Computed values

According to r²SCAN+rVV10, the reaction [C6H5N]H* + Hf(NMe2)4 → [C6H5N]Hf(NMe2)3* + HNMe2 (Hf(NMe2)4 = tetrakis(dimethylamido)hafnium) at a full inhibitor layer of aniline (bound by aniline → C6H6N* + ½ H2; 2.0 per nm²) on Co(0001) (clean surface) (1.47 nm² periodic slab model) (remark: an unconfirmed saddle) has a shorter reacting H–N bond distance at the saddle point of 1.30 Å, a d_long(H-N) of the reacting pairs at the TS of 1.31 Å, a shorter reacting Hf–N bond distance at the saddle point of 2.23 Å and a d_long(Hf-N) of the reacting pairs at the TS of 2.36 Å.

According to r²SCAN+rVV10, the reaction O-H* + Ta(NMe2)5 → O-Ta(NMe2)4* + HNMe2 (Ta(NMe2)5 = pentakis(dimethylamido)tantalum) at a full inhibitor layer of (dimethylamino)trimethylsilane (bound by SiMe3(NMe2) + H* → SiC3H9* + C2H7N; 2.8 per nm²) on amorphous SiO2 with 4.1 OH per nm² (1.45 nm² cell) (remark: one patch of a glass that a learned potential made; the slab has a lower form) has a H–N distance between the reacting atoms in the transition state of 1.02 Å, a Ta–O distance between the reacting atoms in the transition state of 2.69 Å, an O–H distance between the reacting atoms in the transition state of 2.44 Å and a Ta–N distance between the reacting atoms in the transition state of 2.34 Å.

At the r²SCAN+rVV10 level, the reaction O-H* + Hf(NMe2)4 → O-Hf(NMe2)3* + HNMe2 (Hf(NMe2)4 = tetrakis(dimethylamido)hafnium) at a full inhibitor layer of acetylacetone (enol) (bound by Hacac + OH* → C5H7O2* + H2O; 3.1 per nm²), less one molecule per cell, on amorphous Ta2O5 with 4.7 OH per nm² (1.27 nm² cell) (remark: one patch of a glass that a learned potential made; other bonds change too; the slab has a lower form) shows a H–N distance between the reacting atoms in the transition state of 1.45 Å, a Hf–O distance between the reacting atoms in the transition state of 2.24 Å, an O–H distance between the reacting atoms in the transition state of 1.12 Å and a Hf–N distance between the reacting atoms in the transition state of 2.22 Å.

According to r²SCAN+rVV10, the reaction O-H* + Hf(NMe2)4 → O-Hf(NMe2)3* + HNMe2 (Hf(NMe2)4 = tetrakis(dimethylamido)hafnium) at a full inhibitor layer of butylphosphonic acid (bound by BuPO3H2 + OH* → PC4H10O3* + H2O; 4.5 per nm²), less one molecule per cell, on hydroxylated monoclinic ZrO2(-111), with 4.5 bridging OH per nm² (1.33 nm² cell) (remark: an unconfirmed saddle; the reference layer relaxed to a lower form) has a H–N distance between the reacting atoms in the transition state of 1.37 Å, a Hf–O distance between the reacting atoms in the transition state of 4.15 Å, an O–H distance between the reacting atoms in the transition state of 1.20 Å and a Hf–N distance between the reacting atoms in the transition state of 2.16 Å.

According to r²SCAN+rVV10, the reaction [C4H9O3P]H* + Hf(NEtMe)4 → [C4H9O3P]Hf(NEtMe)3* + HNEtMe (Hf(NEtMe)4 = tetrakis(ethylmethylamido)hafnium) at a full inhibitor layer of butylphosphonic acid (bound by BuPO3H2 + OH* → PC4H10O3* + H2O; 3.3 per nm²), less one molecule per cell, on a-HfO2 with a surface OH coverage of 6.7 per nm² (1.19 nm² periodic slab model) (remark: an unconfirmed saddle; one patch of a glass that a learned potential made) has a H–N distance between the reacting atoms in the transition state of 1.44 Å, a Hf–O distance between the reacting atoms in the transition state of 4.04 Å, an O–H distance between the reacting atoms in the transition state of 1.12 Å and a Hf–N distance between the reacting atoms in the transition state of 2.15 Å.

At the r²SCAN+rVV10 level, the reaction O-H* + Ti(NMe2)4 → O-Ti(NMe2)3* + HNMe2 (Ti(NMe2)4 = tetrakis(dimethylamido)titanium) at a full inhibitor layer of aniline (bound by aniline + OH* → C6H6N* + H2O; 2.7 per nm²), less one molecule per cell, on a-TiO2 with a surface OH coverage of 4.1 per nm² (1.46 nm² periodic slab model) (remark: one patch of a glass that a learned potential made) shows a H–N distance between the reacting atoms in the transition state of 1.56 Å, a Ti–O distance between the reacting atoms in the transition state of 2.22 Å, an O–H distance between the reacting atoms in the transition state of 1.03 Å and a Ti–N distance between the reacting atoms in the transition state of 2.30 Å.

According to r²SCAN+rVV10, the reaction [C5H6O2]H* + Ti(NMe2)4 → [C5H6O2]Ti(NMe2)3* + HNMe2 (Ti(NMe2)4 = tetrakis(dimethylamido)titanium) at a full inhibitor layer of acetylacetone (enol) (bound by Hacac → C5H7O2* + ½ H2; 2.5 per nm²), less one molecule per cell, on bare Ru(0001) (1.57 nm² cell) has a H–N distance between the reacting atoms in the transition state of 1.04 Å, a Ti–O distance between the reacting atoms in the transition state of 2.94 Å, an O–H distance between the reacting atoms in the transition state of 2.13 Å and a Ti–N distance between the reacting atoms in the transition state of 2.15 Å.

According to r²SCAN+rVV10, the reaction N-H* + Hf(NMe2)4 → N-Hf(NMe2)3* + HNMe2 (Hf(NMe2)4 = tetrakis(dimethylamido)hafnium) at a full inhibitor layer of 2,2,6,6-tetramethyl-3,5-heptanedione (enol) (bound by Hthd + NH2* → C11H19O2* + NH3; 1.7 per nm²), less one molecule per cell, on amorphous Si3N4 with 4.3 NH2 and 4.3 NH per nm² (1.16 nm² cell) (remark: one patch of a glass that a learned potential made; the reference layer relaxed to a lower form; the slab has a lower form) has a shorter reacting H–N bond distance at the saddle point of 1.25 Å, a d_long(H-N) of the reacting pairs at the TS of 1.39 Å, a shorter reacting Hf–N bond distance at the saddle point of 2.26 Å and a d_long(Hf-N) of the reacting pairs at the TS of 2.41 Å.